DFT results

Crystal  Symmetry  System  Method  Mean outward shift of the defect site's first shell of neighbours [Å]  Largest shift of a host atom [Å]
Ti6RuCu5  Cm  neutral Ti vacancy (site 3 of 4), 36-atom cell  r²SCAN  -0.029  0.322
ScZnGa5  P4/mmm  neutral Ga-on-Zn antisite, 28-atom cell  r²SCAN  0.026  0.026
Al6AuLa2Ge4  R-3m  neutral Al antisite on the Au site, 52-atom host supercell  r²SCAN  0.069  0.090
Zn2Hg3Cd3Se8  Cmm2  neutral Se-site vacancy (next to 3 Hg and 1 Zn), 32-atom host supercell  r²SCAN  -0.332  0.919
NbMoPt2Al4  Pmm2  neutral Al vacancy (site 4 of 4), 32-atom cell  r²SCAN  -0.042  0.193
Bi2Na5Cs  P3m1  neutral Na-site vacancy (next to 4 Bi, 1 Cs and 6 Na), 32-atom host supercell  PBEsol  -0.179  0.691
Zn4Au3PdBa2  P-4m2  neutral Au antisite on the Zn site (site 3 of 3), 30-atom host supercell  r²SCAN  0.248  0.295
Mg3Pd2Ag3  P-62m  neutral Ag vacancy, 24-atom cell  r²SCAN  -0.015  0.087
W3MoSe5Te3  P1  neutral Se vacancy (site 2 of 5), 24-atom cell  r2SCAN+rVV10  -0.088  0.125
Bi2Mg2NaK  P4mm  neutral Mg-site vacancy, 24-atom host supercell  r²SCAN  0.000  0.139
FeCuI4  C2  neutral I-site vacancy (site 2 of 2), 36-atom host supercell  PBEsol  1.361  1.845
SnZnCa  F-43m  neutral Sn-site vacancy, 24-atom host supercell  r²SCAN  0.070  0.070
GaAl7P8  P-42m  neutral Al vacancy (site 3 of 4), 64-atom cell  HSE06  0.005  0.025
Zn5HgS3Se3  Pmm2  neutral Se-site vacancy (site 2 of 3), 24-atom host supercell  r²SCAN  -0.082  0.855
FrAsSe3  P21  neutral Se antisite on the As site, 30-atom host supercell  r²SCAN  0.242  0.570
Zn8S4Se3Te  P3m1  neutral Se-site vacancy (site 2 of 3), 48-atom host supercell  HSE06  -0.373  0.469